Calculated properties

Formula & System & Theory & Remark & Result \\
\hline
clean W(110) surface & reaction MoO2(acac)2 → MoO(acac)2* + O* (MoO2(acac)2 = bis(acetylacetonato)dioxomolybdenum) at a full inhibitor layer of acetic acid (bound by AcOH → C2H3O2* + ½ H2; 7.4 per nm²), less one molecule per cell,, 1.48 nm² cell, gas at 10 Pa & transition-state theory on optB88-vdW//r2SCAN+rVV10 & not checked against measurements; from a constrained structure, not a true saddle; its electronic state is in doubt; the inhibitors move aside, over an unknown barrier; the product can fall back, so it assumes a further step that takes 1 s; with estimated vibrations & log₁₀ of the net reaction rate per surface site (s⁻¹) at 150 °C, side reactions ignored -13.5; log₁₀ of the net reaction rate per surface site (s⁻¹) at 250 °C, side reactions ignored -12.0; log₁₀ of the net reaction rate per surface site (s⁻¹) at 350 °C, side reactions ignored -11.0 \\
bare Pt(111) & reaction HfCp(NMe2)3 → Hf(NMe2)3* + C5H5* (HfCp(NMe2)3 = (cyclopentadienyl)tris(dimethylamido)hafnium), 1.07 nm² cell, gas at 10 Pa & transition-state theory on optB88-vdW//r2SCAN+rVV10 & r2SCAN+rVV10 missed its lab check on sticking probabilities; a lower path may exist; crowded by its periodic images; its electronic state is in doubt; with estimated vibrations & log₁₀ of the net reaction rate per surface site (s⁻¹) at 150 °C, side reactions ignored 0.9; log₁₀ of the net reaction rate per surface site (s⁻¹) at 250 °C, side reactions ignored 3.3; log₁₀ of the net reaction rate per surface site (s⁻¹) at 350 °C, side reactions ignored 4.0; log₁₀ of the net reaction rate per surface site (s⁻¹) at 450 °C, side reactions ignored 4.0 \\
amorphous SiO2 with 4.1 OH per nm² & reaction O-H* + Ru(EtCp)2 → O-Ru(EtCp)* + EtCpH (Ru(EtCp)2 = bis(ethylcyclopentadienyl)ruthenium) at a full inhibitor layer of benzoic acid (bound by PhCOOH + OH* → C7H5O2* + H2O; 3.4 per nm²), less one molecule per cell,, 1.45 nm² cell, gas at 10 Pa & transition-state theory on ωB97M-V//r2SCAN+rVV10 & not checked against measurements; one patch of a glass that a learned potential made; the slab has a lower form; with estimated vibrations & log₁₀ of the net reaction rate per surface site (s⁻¹) at 150 °C, side reactions ignored -35.9; log₁₀ of the net reaction rate per surface site (s⁻¹) at 250 °C, side reactions ignored -28.6; log₁₀ of the net reaction rate per surface site (s⁻¹) at 350 °C, side reactions ignored -24.5 \\
bare TiN(100) slab & reaction HfCl4 → HfCl3* + Cl* at a full inhibitor layer of butanal (bound by butanal → C4H7O* + ½ H2; 5.6 per nm²), less one molecule per cell,, 1.78 nm² cell, gas at 10 Pa & transition-state theory on r2SCAN+rVV10 & not checked against measurements; from a constrained structure, not a true saddle; other bonds change too; the top may be a constrained point on the way into the layer; with estimated vibrations & log₁₀ of the net reaction rate per surface site (s⁻¹) at 150 °C, side reactions ignored -3.6; log₁₀ of the net reaction rate per surface site (s⁻¹) at 250 °C, side reactions ignored -3.0; log₁₀ of the net reaction rate per surface site (s⁻¹) at 350 °C, side reactions ignored -2.6 \\
a-HfO$_2$ (6.7 OH/nm²) & reaction [C6H6N]* + ZrCl4 → Cl* + [C6H6N]ZrCl3 at a full inhibitor layer of aniline (bound by aniline + OH* → C6H6N* + H2O; 4.2 per nm²), 1.19 nm² cell, gas at 10 Pa & transition-state theory on rev-vdW-DF2//r2SCAN+rVV10 & not checked against measurements; one patch of a glass that a learned potential made; with estimated vibrations & log₁₀ of the net reaction rate per surface site (s⁻¹) at 150 °C, side reactions ignored -11.3; log₁₀ of the net reaction rate per surface site (s⁻¹) at 250 °C, side reactions ignored -9.3; log₁₀ of the net reaction rate per surface site (s⁻¹) at 350 °C, side reactions ignored -7.9 \\
clean Ru(0001) surface & reaction [C2H3O2]* + Ru(acac)2(CO)2 → [C2H3O2]Ru(acac)2(CO)* + CO (Ru(acac)2(CO)2 = bis(acetylacetonato)dicarbonylruthenium) at a full inhibitor layer of acetic acid (bound by AcOH → C2H3O2* + ½ H2; 7.6 per nm²), 1.57 nm² cell, gas at 10 Pa & transition-state theory on r2SCAN+rVV10 & not checked against measurements; a higher saddle may lie on the way; from a constrained structure, not a true saddle; with estimated vibrations & log₁₀ of the net reaction rate per surface site (s⁻¹) at 150 °C, side reactions ignored -30.4; log₁₀ of the net reaction rate per surface site (s⁻¹) at 250 °C, side reactions ignored -25.3; log₁₀ of the net reaction rate per surface site (s⁻¹) at 350 °C, side reactions ignored -21.8 \\
wurtzite CoO(0001) with 5.7 bridging OH per nm² (a model of cobalt's native oxide) & reaction O-H* + Ru(tmm)(CO)3 → O-Ru(CO)3(tmm·H)* (Ru(tmm)(CO)3 = tricarbonyl(trimethylenemethane)ruthenium) at a full inhibitor layer of butylphosphonic acid (bound by BuPO3H2 → PC4H10O3* + H*; 2.8 per nm²), less one molecule per cell,, 1.40 nm² cell, gas at 10 Pa & transition-state theory on r2SCAN+rVV10 & not checked against measurements; the product can fall back, so it assumes a further step that takes 1 s; the reference layer relaxed to a lower form; with estimated vibrations & log₁₀ of the net reaction rate per surface site (s⁻¹) at 150 °C, side reactions ignored -7.9; log₁₀ of the net reaction rate per surface site (s⁻¹) at 250 °C, side reactions ignored -8.2; log₁₀ of the net reaction rate per surface site (s⁻¹) at 350 °C, side reactions ignored -9.1 \\
hydroxylated m-ZrO$_2$($\bar{1}$11) surface (4.5 bridging OH/nm²) & reaction Zr(NMe2)4 → Zr(NMe2)4* (between the inhibitors; Zr(NMe2)4 = tetrakis(dimethylamido)zirconium) at a full inhibitor layer of butanethiol (bound by BuSH + OH* → C4H9S* + H2O; 3.0 per nm²), less one molecule per cell,, 1.33 nm² cell, gas at 10 Pa & transition-state theory on HSE06-D3(BJ)//r2SCAN+rVV10 & not checked against measurements; a lower path may exist; from a constrained structure, not a true saddle; the product can fall back, so it assumes a further step that takes 1 s; the top may be a constrained point on the way into the layer; with estimated vibrations & log₁₀ of the net reaction rate per surface site (s⁻¹) at 150 °C, side reactions ignored 1.9; log₁₀ of the net reaction rate per surface site (s⁻¹) at 250 °C, side reactions ignored -2.5; log₁₀ of the net reaction rate per surface site (s⁻¹) at 350 °C, side reactions ignored -5.5 \\
β-Si$_3$N$_4$(0001) with 6.0 × 10¹⁴ cm⁻² OH and 6.0 × 10¹⁴ cm⁻² NH & reaction N-H* + Ru(C6H6)(chd) → N-Ru(chd)(C6H6·H)* (Ru(C6H6)(chd) = (benzene)(1,3-cyclohexadiene)ruthenium), 1.50 nm² cell, gas at 10 Pa & transition-state theory on r2SCAN+rVV10 & this method missed its lab check on sticking probabilities; a lower path may exist; a structure isn't fully relaxed; other bonds change too; the path runs on past a lower product; the product can fall back, so it assumes a further step that takes 1 s; the saddle may be that of another motion; the slab has a lower form; with estimated vibrations & log₁₀ of the net reaction rate per surface site (s⁻¹) at 150 °C, side reactions ignored -45.0; log₁₀ of the net reaction rate per surface site (s⁻¹) at 250 °C, side reactions ignored -39.3; log₁₀ of the net reaction rate per surface site (s⁻¹) at 350 °C, side reactions ignored -35.4; log₁₀ of the net reaction rate per surface site (s⁻¹) at 450 °C, side reactions ignored -32.6 \\
bare cubic TaN(100), distorted & reaction C4H12NSi* → CH3* + C3H9NSi* at a full inhibitor layer of bis(dimethylamino)dimethylsilane (bound by SiMe2(NMe2)2 → SiC4H12N* + C2H6N*; 1.3 per nm²), 1.54 nm² cell & transition-state theory on r2SCAN+rVV10 & this method missed its lab check on layers' densities and losses; a structure isn't fully relaxed; faster ways of decomposing weren't searched; its electronic state is in doubt; the ideal slab's distortion is peculiar to this cell; the product can fall back, so it assumes a further step that takes 1 s; the products may lie far above their lowest places; with estimated vibrations & log₁₀ of the net reaction rate per surface site (s⁻¹) at 150 °C, side reactions ignored -5.3; log₁₀ of the net reaction rate per surface site (s⁻¹) at 250 °C, side reactions ignored -3.2; log₁₀ of the net reaction rate per surface site (s⁻¹) at 350 °C, side reactions ignored -2.8; log₁₀ of the net reaction rate per surface site (s⁻¹) at 450 °C, side reactions ignored -2.5 \\
clean Cu(111) surface & reaction HfCp2Me2 → HfC11H13* + CH3* (HfCp2Me2 = bis(cyclopentadienyl)dimethylhafnium) at a full inhibitor layer of aniline (bound by aniline → C6H6N* + ½ H2; 5.4 per nm²), less one molecule per cell,, 1.48 nm² cell, gas at 10 Pa & transition-state theory on r2SCAN+rVV10 & not checked against measurements; a surface atom is drawn up, over an unknown barrier; from a constrained structure, not a true saddle; the final products' energy is unknown; with estimated vibrations & log₁₀ of the net reaction rate per surface site (s⁻¹) at 150 °C, side reactions ignored -52.7; log₁₀ of the net reaction rate per surface site (s⁻¹) at 250 °C, side reactions ignored -43.0; log₁₀ of the net reaction rate per surface site (s⁻¹) at 350 °C, side reactions ignored -36.4 \\
a-MoO$_3$ surface (4.1 OH nm⁻²) representing the native oxide of molybdenum & reaction Ru(tmm)(CO)3 → Ru(tmm)(CO)2* + CO (Ru(tmm)(CO)3 = tricarbonyl(trimethylenemethane)ruthenium) at a full inhibitor layer of bis(dimethylamino)dimethylsilane (bound by SiMe2(NMe2)2 + H* → SiC4H12N* + C2H7N; 2.0 per nm²), 1.46 nm² cell, gas at 10 Pa & transition-state theory on optB88-vdW//r2SCAN+rVV10 & not checked against measurements; a structure isn't fully relaxed; from a constrained structure, not a true saddle; one patch of a glass that a learned potential made; with estimated vibrations & log₁₀ of the net reaction rate per surface site (s⁻¹) at 150 °C, side reactions ignored -13.5; log₁₀ of the net reaction rate per surface site (s⁻¹) at 250 °C, side reactions ignored -10.9; log₁₀ of the net reaction rate per surface site (s⁻¹) at 350 °C, side reactions ignored -9.0 \\
a-Al$_2$O$_3$ (7.2 OH/nm²) & reaction O-H* + MoCl5 → O-MoCl4* + HCl at a full inhibitor layer of 1,2-ethanedithiol (bound by ethanedithiol + OH* → C2H5S2* + H2O; 2.7 per nm²), 1.11 nm² cell, gas at 10 Pa & transition-state theory on rev-vdW-DF2//r2SCAN+rVV10 & not checked against measurements; an unconfirmed saddle; one patch of a glass that a learned potential made; the separated products may be too high; the slab has a lower form; with estimated vibrations & log₁₀ of the net reaction rate per surface site (s⁻¹) at 250 °C, side reactions ignored -8.2; log₁₀ of the net reaction rate per surface site (s⁻¹) at 400 °C, side reactions ignored -6.9; log₁₀ of the net reaction rate per surface site (s⁻¹) at 550 °C, side reactions ignored -6.0 \\
hydroxylated hexagonal La$_2$O$_3$(0001) (10.0 OH/nm²) & reaction O-H* + Hf(NMe2)4 → O-Hf(NMe2)3* + HNMe2 (Hf(NMe2)4 = tetrakis(dimethylamido)hafnium) at a full inhibitor layer of butanethiol (bound by BuSH + OH* → C4H9S* + H2O; 5.8 per nm²), 1.20 nm² cell, gas at 10 Pa & transition-state theory on r2SCAN+rVV10 & not checked against measurements; from a constrained structure, not a true saddle; the final products' energy is unknown; the slab has a lower form; the surface has many forms, and lower ones may exist; with estimated vibrations & log₁₀ of the net reaction rate per surface site (s⁻¹) at 150 °C, side reactions ignored -128.8; log₁₀ of the net reaction rate per surface site (s⁻¹) at 250 °C, side reactions ignored -105.7; log₁₀ of the net reaction rate per surface site (s⁻¹) at 350 °C, side reactions ignored -90.1 \\
(2×1) oxygen-covered Mo(110) surface (½ ML in threefold sites) & reaction [C6H5N]H* + Ru(EtCp)2 → [C6H5N]Ru(EtCp)* + EtCpH (Ru(EtCp)2 = bis(ethylcyclopentadienyl)ruthenium) at a full inhibitor layer of aniline (bound by aniline → C6H6N* + ½ H2; 3.9 per nm²), less one molecule per cell,, 1.82 nm² cell, gas at 10 Pa & transition-state theory on optB88-vdW//r2SCAN+rVV10 & not checked against measurements; from a constrained structure, not a true saddle; the final products' energy is unknown; with estimated vibrations & log₁₀ of the net reaction rate per surface site (s⁻¹) at 150 °C, side reactions ignored -43.8; log₁₀ of the net reaction rate per surface site (s⁻¹) at 250 °C, side reactions ignored -35.6; log₁₀ of the net reaction rate per surface site (s⁻¹) at 350 °C, side reactions ignored -30.0 \\
Ge(100)-(2×1), with one H on each dimer atom & reaction Ge-H* + SiCl4 → Ge-SiCl3* + HCl, 1.28 nm² cell, gas at 10 Pa & transition-state theory on HSE06-D3(BJ)//r2SCAN+rVV10 & r2SCAN+rVV10 missed its lab check on sticking probabilities; with estimated vibrations & log₁₀ of the net reaction rate per surface site (s⁻¹) at 150 °C, side reactions ignored -15.4; log₁₀ of the net reaction rate per surface site (s⁻¹) at 250 °C, side reactions ignored -12.3; log₁₀ of the net reaction rate per surface site (s⁻¹) at 350 °C, side reactions ignored -10.3; log₁₀ of the net reaction rate per surface site (s⁻¹) at 450 °C, side reactions ignored -8.7 \\